Simulation summary

formula	case	method	remark	result
clean Mo(110) surface	reaction C4H7O* → C3H7* + CO* at a full inhibitor layer of butanoic acid (bound by nPrCOOH → C4H7O* + O* + ½ H2; 3.9 per nm²), 1.54 nm² periodic slab model	RPBE//r2SCAN+rVV10	r2SCAN+rVV10 missed its lab check on layers' densities and losses; the products may lie far above their lowest places	ΔE_rxn (adsorbed products) 1.54 eV
SiHF_ads → SiF_ads + H_ads on silicon-terminated CoSi₂(111)	-	r2SCAN+rVV10//rev-vdW-DF2	not checked against measurements	reaction energy E_rxn, non-interacting separate adsorbates -0.38 eV
CH₃C(O)NC(a) → CH₃CO(a) + CN(a) on the ruthenium (0001) surface	-	RPBE//rev-vdW-DF2	not checked against measurements	reaction energy E_rxn, non-interacting separate adsorbates 0.25 eV
the reaction SiCH3* → CH3* + Si* on Co(0001)	-	r2SCAN+rVV10//rev-vdW-DF2	not checked against measurements	reaction energy E_rxn, non-interacting separate adsorbates 0.61 eV
CH₃CH(CH₃)N* dissociation to CH₃C(CH₃)N* + H* at the (111) surface of nickel	-	RPBE//rev-vdW-DF2	not checked against measurements	reaction energy E_rxn, non-interacting separate adsorbates 0.09 eV
clean W(110) surface	reaction SiH(NMe2)3 → SiH(NMe2)2* + NMe2* (SiH(NMe2)3 = tris(dimethylamino)silane), 1.13 nm² periodic slab model	RPBE//r2SCAN+rVV10	not checked against measurements	ΔEr for forming the adsorbed products from the non-interacting reactants -0.42 eV
the reaction Mo(HCl)(NH)Cl2* → Mo(NH)Cl2* + HCl* on Mo/N-terminated β-Mo2N(001)	-	rev-vdW-DF2	this method puts whole depositions too far uphill	reaction energy E_rxn, non-interacting separate adsorbates -0.10 eV
reaction of adsorbed NH with adsorbed O to form adsorbed OH and adsorbed N on copper (111)	-	rev-vdW-DF2	not checked against measurements	reaction energy E_rxn, non-interacting separate adsorbates 0.68 eV
NH₂/NH-terminated amorphous Si₃N₄ (4.3 NH₂/nm², 4.3 NH/nm²)	reaction N-H* + AlMe2(OiPr) → N-AlMe(OiPr)* + CH4 (AlMe2(OiPr) = isopropoxodimethylaluminium), 1.16 nm² periodic slab model	rev-vdW-DF2//r2SCAN+rVV10	not checked against measurements; its edge-sharing tetrahedra may be unusually reactive; one patch of a glass that a learned potential made; the slab has a lower form	ΔEr for forming the adsorbed products from the non-interacting reactants -2.28 eV; overall energy change of reaction from isolated reactants to isolated products -2.18 eV; reaction energy for desorption of the gaseous product 0.10 eV
amorphous InGaZnO₄ surface bearing 6.9 OH groups per nm²	reaction MoO2Cl2 → MoO2Cl* + Cl*, 1.16 nm² periodic slab model	HSE06-D3(BJ)//r2SCAN+rVV10	not checked against measurements; one patch of a glass that a learned potential made; the slab has a lower form	ΔEr for forming the adsorbed products from the non-interacting reactants -2.28 eV
reaction Rh(acac)3* → Rh(CH3C(O)CHC(CH2)O)(acac)2* + H* on Si-terminated MnP-type RhSi(011) (axes b < a < c)	acac: acetylacetonate	rev-vdW-DF2	this method puts whole depositions too far uphill	reaction energy E_rxn, non-interacting separate adsorbates -2.00 eV
H/Si(001)-(2×1), H-covered everywhere but the reaction site	reaction Si2H5* + H* → SiH2* + SiH4(g) (elimination from an adsorbed fragment; the group's SiH3 leaves with the other site's H, and its Si atom bonds to that site) at the two atoms of one dimer (Si-Si2H5 and Si-H), 2.36 nm² simulation cell	HSE06-D3(BJ)//r2SCAN+rVV10	not checked against measurements	overall reaction energy, products separated 1.49 eV; reaction energy with products still adsorbed 1.14 eV; energy cost of desorbing the gaseous product from the surface 0.34 eV
amorphous Al2O3 with 7.2 OH per nm²	reaction O-H* + MoOF4 → O-MoOF3* + HF at a full inhibitor layer of acetylacetone (enol) (bound by Hacac + OH* → C5H7O2* + H2O; 3.6 per nm²), less one molecule per cell,, 1.11 nm² cell	r2SCAN+rVV10	not checked against measurements; one patch of a glass that a learned potential made; the slab has a lower form	ΔEr for forming the adsorbed products from the non-interacting reactants -1.42 eV; overall energy change of reaction from isolated reactants to isolated products -0.94 eV
reaction cyclo[CCHCHCHCH]* → cyclo[CCHCCHCH]* + H* on N-terminated ε-TaN(10-11)	-	r2SCAN+rVV10//rev-vdW-DF2	not checked against measurements	reaction energy E_rxn, non-interacting separate adsorbates 0.23 eV
the reaction Al(N(CH3)2)2* + TaCl5* → Al(N(CH3)2)2Cl* + TaCl4* on Al-terminated Al3Ta(110)	-	optB88-vdW//rev-vdW-DF2	this method puts whole depositions too far uphill; the program warned about an electronic state	reaction energy E_rxn, non-interacting separate adsorbates -1.63 eV
bare (10-10) surface of wurtzite ZnO	reaction HfCl3* → HfCl2* + Cl* (further dissociation; following HfCl4 → HfCl3* + Cl*; the grafted Hf is bonded to three O of the surface), 1.34 nm² simulation cell	rev-vdW-DF2//r2SCAN+rVV10	not checked against measurements	energy change of the reaction -0.38 eV; reaction energy to the product at the most stable site found -1.69 eV
amorphous SiO2 with 4.1 OH per nm²	reaction [C2H3O2]* + Hf(NO3)4 → NO3* + [C2H3O2]Hf(NO3)3 at a full inhibitor layer of acetic acid (bound by AcOH + OH* → C2H3O2* + H2O; 3.4 per nm²), 1.45 nm² cell	r2SCAN+rVV10	not checked against measurements; one patch of a glass that a learned potential made; the slab has a lower form	ΔEr for forming the adsorbed products from the non-interacting reactants -0.93 eV; overall energy change of reaction from isolated reactants to isolated products 0.27 eV
amorphous RuO₂ film on Ru(0001) bearing 3.8 OH/nm² (model of the native oxide on Ru)	reaction MoCl5 → MoCl4* + Cl* at a full inhibitor layer of (dimethylamino)trimethylsilane (bound by SiMe3(NMe2) + H* → SiC3H9* + C2H7N; 2.5 per nm²), 1.57 nm² periodic slab model	r2SCAN+rVV10	not checked against measurements; one patch of a glass that a learned potential made	ΔEr for forming the adsorbed products from the non-interacting reactants -0.57 eV
otherwise H-passivated 4H-SiC(000-1)	reaction Cl* + H* → HCl(g) (recombinative desorption) at two neighbouring top atoms (C-Cl and C-H), 0.98 nm² simulation cell	RPBE//r2SCAN+rVV10	not checked against measurements	overall reaction energy, products separated 2.98 eV
decomposition of surface-bound Ru(CH₃)Cl₃ to surface-bound RuCl₃ and CH₃ on aluminum-terminated RuAl(100)	-	RPBE//rev-vdW-DF2	this method puts whole depositions too far uphill; a bond is so stretched that an adsorbate may be little more than its pieces	reaction energy E_rxn, non-interacting separate adsorbates -0.04 eV
elementary step NH₃(ads) + Br(ads) → NH₂(ads) + HBr(ads) on the Si-terminated (10-12) surface of TaSi₂	-	RPBE//rev-vdW-DF2	not checked against measurements	reaction energy E_rxn, non-interacting separate adsorbates 0.77 eV
reaction Ir(cod)* + O* → Ir(cyclo[CCH2CH2CHCHCH2CH2CH])* + OH* on Ir(111)	cod: 1,5-cyclooctadiene	RPBE//rev-vdW-DF2	this method puts whole depositions too far uphill	reaction energy E_rxn, non-interacting separate adsorbates 0.51 eV
bond-breaking step that turns adsorbed CH₃CHCHC into adsorbed CH₃CCHC plus hydrogen adatom on Ni/Si-terminated NiSi(111)	-	RPBE//rev-vdW-DF2	not checked against measurements	reaction energy E_rxn, non-interacting separate adsorbates -0.43 eV
CHNH₂(a) → CNH₂(a) + H(a) on the Si-terminated (111) face of TiSi₂, Strukturbericht C54	-	RPBE//rev-vdW-DF2	not checked against measurements	reaction energy E_rxn, non-interacting separate adsorbates 0.42 eV